In4Al2N5As (Cm), neutral In vacancy (site 1 of 4), 36-atom cell, from the pure elements by MACE-MPA-0 (machine-learned potential) -> defect formation energy 2.0 eV
Sc2MnS4 (Fd-3m), neutral S vacancy, 28-atom cell, from the pure elements by r2SCAN+rVV10 (remark: not the ground state; doubtful: it includes the strain energy of another functional's geometry) -> defect formation energy 5.2 eV
In2Al3P2As3 (Imm2), neutral As-on-P antisite (next to 4 Al), 30-atom cell, from the pure elements by MACE-MPA-0 (machine-learned potential) -> defect formation energy 0.2 eV
Ru3NiAl4 (I4/mmm), neutral Al vacancy, 32-atom cell, from the pure elements by DFT (PBEsol) -> defect formation energy 4.2 eV
orthorhombic InGaAs₂ (Pmm2), neutral missing gallium atom (site 1 of 2), 24 atoms per supercell, pure elements as reference by r2SCAN meta-GGA (remark: doubtful) -> defect formation energy 3.6 eV
tetragonal Ga₂Al (P4/mmm), neutral gallium antisite on the aluminum site, 54-site supercell, μ_Ga at the Ga-rich limit by r2SCAN meta-GGA -> defect formation energy 0.5 eV
rhombohedral MgPd₃In₃ (R3̄m), neutral magnesium antisite on the indium site, 28 atoms per supercell, pure elements as reference by PET-OMat-S (machine-learned potential) -> defect formation energy -0.5 eV
trigonal NiCuAl₃ (P3m1), neutral copper antisite on the nickel site, 30 atoms per supercell, pure elements as reference by TPSS (remark: doubtful: it includes the strain energy of another functional's geometry) -> defect formation energy 1.2 eV